Simulation summary

compound & space group & method & result & lab value \\
\hline
Ba$_{8}$As$_{5}$Cl & I$\bar{4}$ & r2SCAN+rVV10 & ρ$_{calc}$ 5.15 g/cc; ΔE vs. competing phases -35 meV atom⁻¹; cohesive energy (E$_{coh}$) 4.04 eV per atom & - \\
TiSnO4 & Cmmm & r2SCAN+rVV10 & ρ$_{calc}$ 5.71 g/cc; ΔE vs. competing phases 22 meV atom⁻¹; cohesive energy (E$_{coh}$) 5.94 eV per atom & - \\
CaMnGe & P4/nmm & DFT (r2SCAN) & ρ$_{calc}$ 4.34 g/cc; ΔE vs. competing phases -93 meV atom⁻¹; cohesive energy (E$_{coh}$) 3.68 eV per atom & - \\
Ti2CuSb3 & P-4m2 & r2SCAN+rVV10 & ρ$_{calc}$ 7.44 g/cc; ΔE vs. competing phases 69 meV atom⁻¹; cohesive energy (E$_{coh}$) 4.07 eV per atom; D(E$_{F}$) 0.60 per eV per atom & - \\
Sc$_{3}$PdSi$_{3}$ & Pnma & DFT (r2SCAN) & ρ$_{calc}$ 4.45 g/cc; ΔE vs. competing phases -17 meV atom⁻¹; cohesive energy (E$_{coh}$) 5.26 eV per atom; D(E$_{F}$) 0.50 per eV per atom & - \\
Hf$_{3}$Zr$_{6}$N & Cmc2$_{1}$ & DFT (r2SCAN) & ρ$_{calc}$ 8.60 g/cc; ΔE vs. competing phases 24 meV atom⁻¹; cohesive energy (E$_{coh}$) 6.21 eV per atom; D(E$_{F}$) 0.67 per eV per atom & - \\
ZnSnSbAs & Cc & r2SCAN+rVV10 & ρ$_{calc}$ 5.67 g/cc; ΔE vs. competing phases 12 meV atom⁻¹; cohesive energy (E$_{coh}$) 2.91 eV per atom & - \\
Bi$_{3}$AsTe$_{6}$ & R3m & r2SCAN+rVV10 & ρ$_{calc}$ 7.33 g/cc; ΔE vs. competing phases 21 meV atom⁻¹; cohesive energy (E$_{coh}$) 2.75 eV per atom & - \\
Ti$_{2}$NbSn & Fm$\bar{3}$m & DFT (r2SCAN) & ρ$_{calc}$ 7.15 g/cc; ΔE vs. competing phases 66 meV atom⁻¹; cohesive energy (E$_{coh}$) 5.03 eV per atom; D(E$_{F}$) 0.84 per eV per atom & - \\
SrBiVO5 & P-1 & r2SCAN+rVV10 & ρ$_{calc}$ 5.78 g/cc; ΔE vs. competing phases -13 meV atom⁻¹; cohesive energy (E$_{coh}$) 5.52 eV per atom & - \\
FeSbS & P2$_{1}$/c & rev-vdW-DF2 & ρ$_{calc}$ 7.03 g/cc; ΔE vs. competing phases -67 meV atom⁻¹ & density = 6.72 g/cm³ (gudmundite, mineral, specific gravity) \\
Nb$_{4}$VO$_{12}$ & P1 & r2SCAN+U & ρ$_{calc}$ 4.75 g/cc; ΔE vs. competing phases 49 meV atom⁻¹ & - \\
ZrMoO$_{4}$ & I4$_{1}$/amd & r2SCAN+U & ρ$_{calc}$ 6.60 g/cc; ΔE vs. competing phases 46 meV atom⁻¹ & - \\
CdIn$_{2}$GeN$_{4}$ & I$\bar{4}$2m & DFT (r2SCAN) & ρ$_{calc}$ 6.83 g/cc; ΔE vs. competing phases 13 meV atom⁻¹; cohesive energy (E$_{coh}$) 3.70 eV per atom & - \\
Ag$_{24}$S$_{8}$BrF$_{7}$ & R3 & DFT (r2SCAN) & ρ$_{calc}$ 6.65 g/cc; ΔE vs. competing phases 19 meV atom⁻¹; cohesive energy (E$_{coh}$) 3.00 eV per atom & - \\
Ca4ZnO5 & C2/m & DFT (r2SCAN) & ρ$_{calc}$ 3.94 g/cc; ΔE vs. competing phases 62 meV atom⁻¹; cohesive energy (E$_{coh}$) 5.23 eV per atom & - \\